Simulation summary

DFT (PBE) gives ZrTiS4 [P-4m2] a computed smallest direct gap of 0.342 eV. HSE06@PBE predicts that Sr3MgPtO6 [R-3c] (-0.8% uniaxial strain along [1-100]) has a computed smallest direct gap of 4.604 eV. PBE0@PBE predicts that K2AlBZrO6 [R3m] has a computed smallest direct gap of 5.889 eV. Experimentally, unstrained SiC (cubic, F-43m) has a smallest direct gap of 6.0 eV (300 K). PBE0@PBE predicts that SiC [P3m1] (-0.75% biaxial strain in the (0001) plane) has a computed smallest direct gap of 4.565 eV. In the lab, BaSe (NaCl type, Fm-3m) at ambient pressure shows a smallest direct gap of 3.66 eV (single crystal, 2 K, direct gap at X point). HSEsol predicts that barium monoselenide [P63/mmc] (0.5 GPa, relaxed from P63/mmc) has a computed smallest direct gap of 2.728 eV. PBE+D3 gives Sn3GeS8 [P2/m] (on the lattice of Sn3GeSe8) a computed smallest direct gap of 0.668 eV. HSE06@PBE predicts that indium monoiodide [Pm-3m] has a computed smallest direct gap of 1.703 eV. GLLB-SC predicts that ScGa3Al2N6 [P3m1] (pressurized to 2 GPa) has a computed smallest direct gap of 4.151 eV. Experimentally, Rh2S3 (orthorhombic, Pbcn) at ambient pressure has a band gap of 0.8 eV (thermal gap). HSE06@PBE gives Rh2S3 [R-3c] (at 1.5 GPa) a computed smallest direct gap of 1.332 eV. HSE06@PBE predicts that ordered BeI1.25Br0.75 [P1] has a computed smallest direct gap of 5.407 eV. DFT (PBE) predicts that a sheet of CaO has a computed smallest direct gap of 2.501 eV. PBE0@PBE gives Sn3S4Se2 [P-3m1] (P-3m1-type order, 17% pairs of dissimilar atoms) a computed smallest direct gap of 2.324 eV.